* polar orthorhombic (Pca21) ZrO2 with Sb on 12.5% of the cation sites and compensating vacancies on 3.12% of the O sites, stress-free, one quasi-random Zr28Sb4O62 cell, single domain, axis 1 the long one and 3 along the polarization as counted from fluorite: DFT-LDA (remark: not checked against measurements; uncertain, as one strain is very soft; functionals disagree widely) 33 component of the piezoelectric strain tensor d -3.7 pm/V